DFT results

Within HSE06 on r2SCAN geometries, an O atom (neighbours Ga at 1.91 Å (which has 3 O), Zn at 2.01 Å (4 O), Zn at 2.09 Å (4 O), Zn at 2.11 Å (4 O); 3.04 Å from the defect) at an O vacancy holding one H (charge 0; as H on metal; the missing O was bonded to 1 Ga and 2 Zn; nearest metals Ga at 1.6 Å, Zn at 1.9 Å, Zn at 1.9 Å, Zn at 2.9 Å and Ga at 3.2 Å) in amorphous Ga-Zn oxide (Ga:Zn = 1:5) (remark: not checked against measurements; a learned potential made the glass; it may ionize in a larger cell; this form is never the stable one in HSE06) is found to have an isotropic hyperfine interaction constant of the ¹⁷O nucleus of -53.4 MHz, a ¹⁷O hyperfine tensor eigenvalue closest to zero of -41.8 MHz, an intermediate-magnitude principal component of the oxygen-17 hyperfine interaction of -42.3 MHz and a largest-magnitude ¹⁷O A-tensor principal component of -76.1 MHz.
Within LAK on r2SCAN geometries, an O atom (neighbours Ga at 1.90 Å (which has 3 O), Ga at 1.99 Å (6 O), Ga at 2.01 Å (4 O), Ga at 2.24 Å (5 O); 2.77 Å from the defect) at an O vacancy holding one H (charge 0; as H on metal; the missing O was bonded to 3 Ga; nearest metals Ga at 2.0 Å, Ga at 2.1 Å, Ga at 2.1 Å, Ga at 3.0 Å and Ga at 3.2 Å) in amorphous Ga2O3 (remark: not checked against measurements; a learned potential made the glass; this form is never the stable one in HSE06) is found to have an isotropic hyperfine interaction constant of the ¹⁷O nucleus of -60.2 MHz, a ¹⁷O hyperfine tensor eigenvalue closest to zero of -48.2 MHz, an intermediate-magnitude principal component of the oxygen-17 hyperfine interaction of -48.6 MHz and a largest-magnitude ¹⁷O A-tensor principal component of -83.7 MHz.
An O atom (neighbours Ga at 1.87 Å (which has 4 O), Ga at 1.92 Å (4 O), In at 2.19 Å (5 O); 2.87 Å from the defect) at an O vacancy (charge +1; the missing O was bonded to 3 Ga; nearest metals Ga at 1.8 Å, Ga at 2.1 Å, Ga at 3.0 Å, Zn at 3.1 Å and Ga at 3.5 Å) in amorphous In-Ga-Zn oxide (In:Ga:Zn = 1:4:1) was studied in HSE06 on r2SCAN geometries (remark: not checked against measurements; a learned potential made the glass; this form is never the stable one in HSE06), where its isotropic hyperfine interaction constant of the ¹⁷O nucleus equals -62.0 MHz, its ¹⁷O hyperfine tensor eigenvalue closest to zero equals -55.0 MHz, its intermediate-magnitude principal component of the oxygen-17 hyperfine interaction equals -55.3 MHz and its largest-magnitude ¹⁷O A-tensor principal component equals -75.7 MHz.
Within DFT-r2SCAN, an O atom (neighbours Ga at 1.94 Å (which has 5 O), Zn at 2.14 Å (5 O), In at 2.17 Å (5 O), In at 2.49 Å (3 O); 3.24 Å from the defect) at an O vacancy with one H 2.7 Å away (charge 0; as H on metal; the missing O was bonded to 1 In, 1 Ga and 1 Zn; the metals nearest to the vacant site are In at 2.0 Å, Zn at 2.1 Å, Zn at 2.3 Å, Zn at 3.1 Å and In at 3.2 Å) in amorphous InGaZnO4 (remark: not checked against measurements; a learned potential made the glass; the structure isn't a minimum in HSE06; it may ionize in a larger cell; this form is never the stable one in HSE06) is found to have an isotropic hyperfine interaction constant of the ¹⁷O nucleus of -38.7 MHz, a ¹⁷O hyperfine tensor eigenvalue closest to zero of -32.3 MHz, an intermediate-magnitude principal component of the oxygen-17 hyperfine interaction of -32.6 MHz and a largest-magnitude ¹⁷O A-tensor principal component of -51.3 MHz.